## β-silicon nitride, phosphorus replacing silicon, total spin moment of 1 μB in the 0 charge state and 0 μB in the -1 charge state, with a metastable structure in the 0 charge state
HISS results
remark: one charge is never the lowest (negative U); it has rearranged away from the named sites
total mass-weighted distortion ΔQ (0/-1): 8.22 amu^½ Å
ΔR_max between charge states 0 and -1: 1.36 angstrom

## monoclinic HfO2 [P21/c], Re on Hf's site, net spin 1 μB at charge +2 and 2 μB at charge +1
DFT (r2SCAN) results
total mass-weighted distortion ΔQ (+2/+1): 1.96 amu^½ Å
ΔR_max between charge states +2 and +1: 0.09 angstrom

## gallium(III) nitride, vacancy on the gallium sublattice, total spin moment of 1 μB in the -2 charge state and 0 μB in the -3 charge state
HISS results
total mass-weighted distortion ΔQ (-2/-3): 1.69 amu^½ Å
ΔR_max between charge states -2 and -3: 0.11 angstrom

## silicon, antimony at a substitutional site neighboring selenium at a substitutional site, total spin moment of 0 μB in the +1 charge state and 1 μB in the 0 charge state
hybrid DFT (HSE06) results
remark: it has rearranged away from the named sites
total mass-weighted distortion ΔQ (+1/0): 0.91 amu^½ Å
ΔR_max between charge states +1 and 0: 0.09 angstrom

## α-quartz silicon dioxide, copper replacing silicon, total spin moment of 2 μB in the -1 charge state and 1 μB in the -2 charge state
DFT (r2SCAN) results
total mass-weighted distortion ΔQ (-1/-2): 2.46 amu^½ Å
ΔR_max between charge states -1 and -2: 0.23 angstrom

## 4H-silicon carbide [P6₃mc], carbon-on-silicon antisite neighboring hydrogen in an interstitial position, hexagonal Si site, spin moment 0 μB in charge state +1 and 1 μB in charge state 0, metastable in charge state +1
HISS results
total mass-weighted distortion ΔQ (+1/0): 0.61 amu^½ Å
ΔR_max between charge states +1 and 0: 0.06 angstrom